DFT results

At the DFT (r2SCAN) level, TiWC2 (P6_3/mmc) shows a ΔEf of -0.60 eV/atom.
At the DFT (r2SCAN) level, Rb2CuFeS4 (Fddd) shows a volume per atom of 25.9 Å^3/atom.
At the DFT (r2SCAN) level, K2Si2O5 (Cccm) shows a magnetic moment per atom of 0.00 Bohr magnetons per atom.
At the DFT (r2SCAN) level, CsBaAlF6 (F-43m) shows a volume per atom of 16.4 Å^3/atom.
At the r2SCAN+rVV10 level, spinel cobalt manganite shows a ΔEf of -1.89 eV/atom.
At the DFT (r2SCAN) level, SrScAlO4 (Pnma) shows a volume per atom of 14.1 Å^3/atom.
At the DFT (r2SCAN) level, TlTcCl4 (C2/m) shows a magnetic moment per atom of 0.00 Bohr magnetons per atom.
According to DFT (PBE), La4SbSe2S (I4/mmm) has a ΔEf of -1.83 eV/atom.
According to PBE0, dipotassium magnesium dicarbonate (Cm) has a magnetic moment per atom of 0.00 Bohr magnetons per atom.
According to DFT (r2SCAN), Rh2In11 (Pm) has a magnetic moment per atom of 0.00 Bohr magnetons per atom.
At the r2SCAN+U level, AgNiF3 (R-3c) shows a ΔEf of -1.86 eV/atom.
Measurements on Na2SnO3 (phase not stated) find a formation enthalpy of -276 kcal/mol (298 K). According to DFT (PBE), Na2SnO3 (C2/m) has a ΔEf of -1.71 eV/atom.
At the DFT (r2SCAN) level, Mn2SiN3 (Cc) shows a calculated bandgap of 0.79 eV.
According to DFT (r2SCAN), BaVO3 (P6_3/mmc) has a magnetic moment per atom of 0.20 Bohr magnetons per atom.
At the the RPA on formation and cohesion (on PBE's orbitals) level, Pd3H4 (P-43m) shows a formation energy E_f at the RPA level of 0.12 eV/atom and a RPA cohesive energy of 2.74 eV/atom.
At the r2SCAN+rVV10 level, Sr(OH)F (Cm) shows a volume per atom of 11.9 Å^3/atom.